First-principles data

r2SCAN gives a Zn atom (neighbours O at 2.01, 2.07 and 2.21 Å; H at 1.63 and 1.79 Å; nearest metal Ga at 2.95 Å; 1.63 Å from the defect) at an O vacancy holding two H (charge 0; as two H on metals; the missing O was bonded to 2 Ga and 2 Zn; nearest metals Zn at 1.7 Å, Ga at 2.0 Å, Ga at 2.2 Å, Zn at 2.4 Å and Zn at 3.5 Å) in amorphous Ga-Zn-O with Ga:Zn = 2:1 (remark: such values missed their lab check; a learned potential made the glass) a ⁶⁷Zn NMR quadrupolar coupling parameter C_Q of 8.0 MHz and an EFG tensor asymmetry of 0.60.
HSE06 on r2SCAN geometries predicts that a Zn atom (bonded to 4 O at 1.95 to 1.98 Å) in amorphous Ga-Zn-O with Ga:Zn = 1:2 (pristine, quenched model 4) (remark: such values missed their lab check; a learned potential made the glass; the sign means little, as η is near 1) has a ⁶⁷Zn NMR quadrupolar coupling parameter C_Q of -10.8 MHz.
r2SCAN predicts that a Zn atom (bonded to 4 O; 3.73 Å from the defect) at an O vacancy (charge +2; the missing O was bonded to 4 Zn; nearest metals Zn at 2.1 Å, Zn at 2.4 Å, Zn at 2.5 Å, Zn at 3.1 Å and Zn at 3.2 Å) in amorphous In-Zn-O with In:Zn = 1:5 (remark: such values missed their lab check; a learned potential made the glass; includes a lasting rearrangement of the glass) has a ⁶⁷Zn NMR quadrupolar coupling parameter C_Q of 18.0 MHz and an EFG tensor asymmetry of 0.82.
r2SCAN predicts that a Zn atom (bonded to 4 O; 3.98 Å from the defect) at an O vacancy (charge +2; the missing O was bonded to 4 Zn; nearest metals Zn at 2.0 Å, Zn at 2.1 Å, Zn at 2.3 Å, Zn at 2.5 Å and Zn at 3.5 Å) in amorphous In-Zn-O with In:Zn = 1:2 (remark: such values missed their lab check; a learned potential made the glass; includes a lasting rearrangement of the glass; the sign means little, as η is near 1) has a ⁶⁷Zn NMR quadrupolar coupling parameter C_Q of 17.3 MHz and an EFG tensor asymmetry of 0.96.
r2SCAN gives a Zn atom (bonded to 4 O at 1.89 to 2.00 Å) in amorphous In-Zn-O with In:Zn = 1:1 (pristine, quenched model 7) (remark: such values missed their lab check; a learned potential made the glass) a ⁶⁷Zn NMR quadrupolar coupling parameter C_Q of -21.8 MHz and an EFG tensor asymmetry of 0.13.
r2SCAN predicts that a Zn atom (bonded to 3 O; to 4 O without the defect; 3.44 Å from the defect) at interstitial H (charge -1; as H on metal; nearest metals Zn at 1.7 Å, Zn at 1.7 Å, Ga at 2.9 Å, Zn at 3.2 Å and Zn at 3.2 Å) in amorphous Ga-Zn-O with Ga:Zn = 1:5 (remark: such values missed their lab check; a learned potential made the glass; usually not the lowest form at this charge) has a ⁶⁷Zn NMR quadrupolar coupling parameter C_Q of 47.4 MHz and an EFG tensor asymmetry of 0.21.
r2SCAN predicts that a Zn atom (bonded to 4 O at 1.98 to 2.03 Å) in amorphous mixed oxide of indium, gallium and zinc in the atomic proportions 2:3:1 (pristine, quenched model 5) (remark: such values missed their lab check; a learned potential made the glass; the sign means little, as η is near 1) has a ⁶⁷Zn NMR quadrupolar coupling parameter C_Q of 13.5 MHz and an EFG tensor asymmetry of 0.94.
r2SCAN gives a Zn atom (bonded to 3 O and 1 H; to 3 O without the defect; 1.70 Å from the defect) at interstitial H (charge -1; as H on metal; nearest metals Zn at 1.6 Å, Zn at 1.7 Å, Zn at 2.9 Å, Zn at 3.1 Å and Zn at 3.2 Å) in amorphous mixed oxide of indium, gallium and zinc in the atomic proportions 1:3:6 (remark: such values missed their lab check; a learned potential made the glass; usually not the lowest form at this charge; includes a lasting rearrangement of the glass) a ⁶⁷Zn NMR quadrupolar coupling parameter C_Q of -19.7 MHz and an EFG tensor asymmetry of 0.23.
LAK on r2SCAN geometries predicts that a Zn atom (bonded to 4 O; 3.61 Å from the defect) at an O vacancy (charge 0; the missing O was bonded to 3 Ga; nearest metals Ga at 1.5 Å, Ga at 1.9 Å, Ga at 2.1 Å, Zn at 3.2 Å and Zn at 3.6 Å) in amorphous Ga-Zn oxide (Ga:Zn = 1:1) (remark: such values missed their lab check; a learned potential made the glass; includes a lasting rearrangement of the glass; the sign means little, as η is near 1) has a ⁶⁷Zn NMR quadrupolar coupling parameter C_Q of 9.7 MHz.
LAK on r2SCAN geometries gives a Zn atom (bonded to 4 O; 3.49 Å from the defect) at an O vacancy holding one H (charge +1; as H on metal; the missing O was bonded to 4 Zn; nearest metals Zn at 1.9 Å, Zn at 2.0 Å, Zn at 2.1 Å, Zn at 2.7 Å and Zn at 3.4 Å) in amorphous In-Zn-O with In:Zn = 1:3 (remark: such values missed their lab check; a learned potential made the glass) a ⁶⁷Zn NMR quadrupolar coupling parameter C_Q of -19.7 MHz.
r2SCAN gives a Zn atom (bonded to 4 O; 2.79 Å from the defect) at an O vacancy holding one H (charge -1; as H on metal; the missing O was bonded to 3 In and 1 Ga; nearest metals Ga at 1.6 Å, In at 1.8 Å, In at 2.3 Å, In at 2.7 Å and In at 3.4 Å) in amorphous mixed oxide of indium, gallium and zinc in the atomic proportions 3:1:1 (remark: such values missed their lab check; a learned potential made the glass; metals trap two of the electrons, and in HSE06 such forms are almost never as stable as charge +1) a ⁶⁷Zn NMR quadrupolar coupling parameter C_Q of -29.7 MHz and an EFG tensor asymmetry of 0.38.
HSE06 on r2SCAN geometries predicts that a Zn atom (bonded to 4 O at 1.90 to 2.09 Å) (the lower in coupling of 2 such) in amorphous In-Zn-O with In:Zn = 2:1 (pristine, quenched model 7) (remark: such values missed their lab check; a learned potential made the glass) has a ⁶⁷Zn NMR quadrupolar coupling parameter C_Q of -26.5 MHz.
r2SCAN gives a Zn atom (bonded to 4 O; 3.89 Å from the defect) at an O vacancy with one H 2.9 Å away (charge -1; as H on metal; the missing O was bonded to 4 Zn; the metals nearest to the vacant site are Zn at 1.1 Å, Zn at 1.6 Å, Zn at 2.2 Å, Zn at 3.2 Å and Zn at 3.3 Å) in amorphous In-Ga-Zn oxide (In:Ga:Zn = 1:1:4) (remark: such values missed their lab check; a learned potential made the glass; metals trap two of the electrons, and in HSE06 such forms are almost never as stable as charge +1; includes a lasting rearrangement of the glass) a ⁶⁷Zn NMR quadrupolar coupling parameter C_Q of 34.5 MHz and an EFG tensor asymmetry of 0.46.
LAK on r2SCAN geometries gives a Zn atom (bonded to 4 O; 2.97 Å from the defect) at an O vacancy holding two H (charge 0; as two H on metals; the missing O was bonded to 2 In and 1 Zn; nearest metals Zn at 2.0 Å, In at 2.2 Å, In at 2.5 Å, Zn at 2.7 Å and In at 3.5 Å) in amorphous In-Zn-O with In:Zn = 5:1 (remark: such values missed their lab check; a learned potential made the glass; includes a lasting rearrangement of the glass) a ⁶⁷Zn NMR quadrupolar coupling parameter C_Q of -20.9 MHz.
HSE06 on r2SCAN geometries gives a Zn atom (bonded to 4 O; 3.31 Å from the defect) at interstitial H (charge -1; as H on metal; nearest metals Zn at 1.7 Å, In at 1.9 Å, Zn at 2.2 Å, Zn at 3.3 Å and Zn at 3.3 Å) in amorphous mixed oxide of indium, gallium and zinc in the atomic proportions 5:1:6 (remark: such values missed their lab check; a learned potential made the glass; usually not the lowest form at this charge) a ⁶⁷Zn NMR quadrupolar coupling parameter C_Q of 29.3 MHz.
r2SCAN predicts that a Zn atom (bonded to 4 O at 1.91 to 2.01 Å) in amorphous In-Ga-Zn oxide (In:Ga:Zn = 2:1:2) (defect-free, quenched sample 6) (remark: such values missed their lab check; a learned potential made the glass) has a ⁶⁷Zn NMR quadrupolar coupling parameter C_Q of 22.6 MHz and an EFG tensor asymmetry of 0.85.